DFT results

| Formula | Space group | System | Theory | Result |
|---|---|---|---|---|
| HgCd₃S₂Se₂ | #25 | same cell size and shape as HgMg₃S₂Se₂ | HSE06 | average distance from each atom to its closest neighbor 2.518 angstrom; mean distance d_avg of the 4 nearest atoms from the Cd site 2.537 angstrom |
| MnGeN2 | P63/mmc | on the lattice of CoGeN2 | PBEsol | average distance from each atom to its closest neighbor 1.879 angstrom; mean distance d_avg of the 6 nearest atoms from the Mn site 1.923 angstrom |
| Ti3Au2Ga | P4/mmm | on the lattice of Ti3Pt2Ga | r²SCAN | average distance from each atom to its closest neighbor 2.756 angstrom; mean distance d_avg of the 12 nearest atoms from the Au site 2.812 angstrom |
| CuHg₂GaSe₄ | #82 | [110]–[001] shear strain: +1.5% | r²SCAN | average distance from each atom to its closest neighbor 2.477 angstrom; shortest Ga–neighbor distance in the first coordination shell 2.430 angstrom; distance from gallium to the furthest atom in its first coordination sphere 2.438 angstrom |
| Pb₃Ge₂Se₂Te₃ | #44 | same cell size and shape as Pb₃Sn₂Se₂Te₃ | r²SCAN | average distance from each atom to its closest neighbor 2.935 angstrom; mean distance d_avg of the 6 nearest atoms from the Ge site 3.143 angstrom |
| Ag₂AuIn | #123 | same cell size and shape as Pd₂AuIn | PBEsol | average distance from each atom to its closest neighbor 2.815 angstrom; mean distance d_avg of the 12 nearest atoms from the Ag site 2.845 angstrom |
| MgGeO3 | R32 | on the lattice of MgSiO3 | r²SCAN | average distance from each atom to its closest neighbor 1.869 angstrom; mean distance d_avg of the 6 nearest atoms from the Ge site 1.868 angstrom |
| Si₃Se₄ | #55 | +1.6% [010] uniaxial strain, lateral dimensions fixed | r²SCAN | average distance from each atom to its closest neighbor 2.455 angstrom; shortest Si–neighbor distance in the first coordination shell 2.433 angstrom; distance from silicon to the furthest atom in its first coordination sphere 3.031 angstrom |
| CuTlTe2 | I-42d | -1.5% biaxial strain in the (001) plane, other dimensions held | r²SCAN | average distance from each atom to its closest neighbor 2.634 angstrom; shortest Te–neighbor distance in the first coordination shell 2.551 angstrom; distance from tellurium to the furthest atom in its first coordination sphere 2.551 angstrom |
| Ag2HgGeTe4 | I-42m | on the lattice of Ag2HgSnTe4 | r²SCAN | average distance from each atom to its closest neighbor 2.735 angstrom; mean distance d_avg of the 4 nearest atoms from the Ge site 2.661 angstrom |
| AgGeSb | P63mc | on the lattice of NaGeSb | r²SCAN | average distance from each atom to its closest neighbor 2.798 angstrom; mean distance d_avg of the 7 nearest atoms from the Ag site 3.237 angstrom |
| C54 titanium disilicide | - | +2.4% [100] uniaxial strain, lateral dimensions fixed | r²SCAN | average distance from each atom to its closest neighbor 2.543 angstrom; shortest Si–neighbor distance in the first coordination shell 2.535 angstrom; distance from silicon to the furthest atom in its first coordination sphere 2.835 angstrom |
| NiCu2Sn2 | P-6m2 | +3.6% shear strain between [1-100] and [0001] | r²SCAN | average distance from each atom to its closest neighbor 2.507 angstrom; shortest Cu–neighbor distance in the first coordination shell 2.519 angstrom; distance from copper to the furthest atom in its first coordination sphere 2.829 angstrom |
| RbLiGeF₆ | #149 | same cell size and shape as CsLiGeF₆ | r²SCAN | average distance from each atom to its closest neighbor 1.964 angstrom; mean distance d_avg of the 6 nearest atoms from the Rb site 2.946 angstrom |
| platinum diboride (PtB₂) | #59 | - | r²SCAN | average distance from each atom to its closest neighbor 1.920 angstrom; unit-cell edge length a 3.082 angstrom; cell parameter along the b axis 4.808 angstrom; unit-cell edge length c 4.042 angstrom; mean distance d_avg of the 8 nearest atoms from the Pt site 2.252 angstrom |
| BeCdSeTe | Pmm2 | +1.5% biaxial strain in the (100) plane, other dimensions held | HSE06 | average distance from each atom to its closest neighbor 2.465 angstrom; shortest Te–neighbor distance in the first coordination shell 2.491 angstrom; distance from tellurium to the furthest atom in its first coordination sphere 2.491 angstrom |